Calculations on w-Al$_{0.75}$Sc$_{0.25}$N:Y with Y at 8.33% of cation sites ((0001) film at -3% biaxial strain, one quasi-random Al32Sc12Y4N48 cell, single domain) with r2SCAN+rVV10 yield a clamped-ion piezoelectric constant e33 of -0.69 C/m², an e33^int of 2.30 C/m² and a clamped-ion C33 of 407 GPa.

Calculations on w-AlN:Sc with Sc at 50% of cation sites ((0001) film at 0% biaxial strain, one quasi-random Al24Sc24N48 cell, single domain) with r2SCAN+rVV10 yield a clamped-ion piezoelectric constant e33 of -0.36 C/m², an e33^int of 4.31 C/m² and a clamped-ion C33 of 317 GPa.